Simulation summary

* isolated neutral P–Os diatomic system, lowest electronic state found, the interaction energy over the bare nuclei's repulsion: scalar-relativistic r²SCAN (remark: not checked against measurements; lacks spin-orbit coupling, which matters here) screening function Φ(R = 1.5 Å) 0.000606, screening function Φ(R = 1.6 Å) 0.000153, screening function Φ(R = 1.8 Å) -0.000352, screening function Φ(R = 2 Å) -0.000516
* hydrogen-covered silicon (001)-2×1 surface with a single subsurface carbon atom immediately under the reacting site, reaction Si2H6(g) + H* → SiH3* + SiH4(g) (exchange with a surface group; the molecule's Si atom gives one of its own H atoms to the leaving group, and takes the surface's) at a surface Si atom, 2.36 nm² cell: r²SCAN+rVV10 (remark: not checked against measurements) activation energy from the adsorbed state 1.94 eV, apparent barrier referenced to separated reactants 1.63 eV, backward barrier from the adsorbed products 1.95 eV, overall kinetic barrier for reaction and desorption (largest cumulative climb between any state and a later one) 1.94 eV
* Ge at the Σ7 symmetric tilt grain boundary with [0001] tilt axis and (21-30) boundary plane in hcp Ru, substituting on the most compressed Ru site, one solute atom per 0.61 nm²: r2SCAN (remark: this method missed its lab check) energy of the segregated solute minus that of the solute on a substitutional site in bulk Ru -1.00 eV
* 2H-WS2:As (P63/mmc, 6.25% S-site substitution, [As] = 2.3×10²¹ cm⁻³), bulk layered crystal, periodic array of neutral dopants, at the undoped r2SCAN+rVV10 lattice, no spin-orbit coupling: HSE06 on r²SCAN+rVV10 geometries (remark: this method missed its lab check) calculated change in Eg on adding as many holes to the undoped host in jellium -0.065 eV, conductivity effective mass of the undoped host with an equal hole concentration in jellium 0.759 m_e, unscreened plasma frequency ħω_p (undoped host, same hole density, compensating jellium) 2.04 eV
* β-Si3N4 (space group P63/m), complex of a N monovacancy and Mg replacing Si, charge -2, spin 1/2, on the N site with 3 Si at a mean 1.73 Å, about Cs symmetry, nucleus: N with 3 Si at 1.72 to 1.78 Å, 4.5 Å from the atom with the most spin: r²SCAN on HSE06 geometries (remark: in a test radical the isotropic part was over 25% off the all-electron value) isotropic part of the nitrogen-14 hyperfine tensor 39.6 MHz, axial part b of the ¹⁴N hyperfine interaction (A∥ = a_iso + 2b) 4.07 MHz
* amorphous InGaZnO4 generated with a cooling rate of 270 K/ps, Zn atom (bonded to 4 O; 3.24 Å from the defect) at interstitial H (charge -1; as a hydroxyl; nearest metals Zn at 2.4 Å, Zn at 2.5 Å, Ga at 2.5 Å, Zn at 2.9 Å and Zn at 3.1 Å): LAK on r²SCAN geometries (remark: such values missed their lab check; a learned potential made the glass; metals trap two of the electrons, and in HSE06 such forms are almost never as stable as charge +1) QCC C_Q for Zn-67 18.1 MHz
* transition state of the gas-phase reaction MoCp2 + Si(NH2)4 → MoH(NHSi(NH2)3)Cp2, singlet path; second reactant: a molecular model of an amino group; surface modeled: silicon nitride: ωB97X-D3(BJ) absolute frequency of the imaginary mode 1315 1/cm, Hirshfeld charge of the first reactant fragment 0.17 e
* methyl-terminated amorphous SiO2 with residual OH (2.8 Si-CH3 and 1.4 OH per nm²), a model of SiOCH, tricarbonyl(trimethylenemethane)ruthenium adsorbed on a full inhibitor layer of benzoic acid (bound by PhCOOH + OH* → C7H5O2* + H2O; 0.7 per nm²), 1.45 nm² cell: r²SCAN+rVV10 (remark: one patch of a glass that a learned potential made; the slab may have a lower form) shortest H–Si distance between the molecule and the surface (H in the molecule, Si in the surface) 2.93 angstrom, precursor Ru height above the top non-hydrogen atom of the undisturbed layer -0.6 angstrom, sum of the Bader net atomic charges over the adsorbed molecule -0.01 e
* bare Ir(111), reaction AlCl3 → AlCl2* + Cl* (dissociative adsorption), 1.02 nm² cell: r²SCAN+rVV10 (remark: not checked against measurements) adsorption energy prior to reaction, negative for binding -2.27 eV, reaction energy from separated reactants to product -2.05 eV, product energy referenced to the separated reactants, at the energetically preferred site found -2.26 eV
* gaseous PCl2(NHtBu), name: (tert-butylamino)dichlorophosphine: ωB97M-V without VV10//ωB97X-D3(BJ) magnitude of the dipole moment 3.43 D
* initially bare TiN(100), after replacing 2.8 N per nm² by 2 O each, 0.71 nm² cell: r²SCAN+rVV10 (remark: a rebuilt layer, which a real surface needn't reach; from a provisional projection) baseline mean ICOHP per surviving Ti–N back bond, prior to modification, surface Ti that goes on to bond 1 added O -3.38 eV, post-modification mean ICOHP of surviving back bonds to N at surface Ti bonded to 1 added O -3.57 eV
* HfO2(001) (monoclinic, clean surface), ordered monolayer of the sulfonic acid C8H18O3S (R-SO3H → RSO3* + H*, R = octyl, H* on a surface anion), 2.53 molecules per nm², 2 per cell: rev-vdW-DF2 (remark: not checked against measurements; includes a rearrangement of the surface) reaction energy per molecule relative to the uncoated surface and gas-phase molecules (negative = favorable) -3.54 eV, monolayer formation energy per unit area from the uncoated surface and the gas (negative if favourable) -9.0 eV/nm²
* SiH3Cl adsorbed on the Cl-precovered Si-terminated C54-TiSi2(111) surface (10.3 Cl/nm²), 1.36 nm² cell: rev-vdW-DF2 (remark: the surface itself rearranges; the layer rearranges into a lower form than its reference; the layer has a lower arrangement that the search missed; may include a further rebuilding of the surface) Bader charge on the adsorbate (net) 0.01 e, adsorption-induced work function change -0.08 eV, highest harmonic wavenumber of the adsorbate 2201 1/cm
* bond scission in adsorbed MoO(N(CH3)2) yielding the adsorbates MoO and N(CH3)2 on the Mo(321) facet: harmonic transition-state theory on optB88-vdW//rev-vdW-DF2 (remark: the same calculation in rev-vdW-DF2 missed its lab check on barriers) log10(k1/s⁻¹), forward step, T = 200 °C 6.6, log10(k1/s⁻¹), forward step, T = 300 °C 7.7, log10(k1/s⁻¹), forward step, T = 400 °C 8.5, lg(k_rev/s⁻¹) at 300 °C, site-normalised, unit coverages 3.1
* Rh_n cluster (n = 5) adsorbed on a 1T-phase PtSe2 monolayer, lowest flat-lying form: r²SCAN+rVV10 (remark: the flat form isn't level) d_min(Rh-Rh) in the cluster 2.64 angstrom, d_min to surface Se 2.28 angstrom, net Bader charge of the cluster 0.23 e, cluster net spin magnetic moment from Hirshfeld analysis 0.5 μB, cluster adhesion energy referenced to the unrelaxed gas-phase cluster in its supported shape (positive means bound) 9.87 eV
* L12 Al3Sc, Rh replacing Sc: RPBE (remark: not checked against measurements) P_min, lowest principal value of the elastic dipole tensor Pij (P > 0 for expansion) -3.4 eV, intermediate eigenvalue of the elastic dipole tensor (positive for lattice expansion) -3.4 eV, elastic dipole tensor, max. principal value (> 0 for expansion) 1.7 eV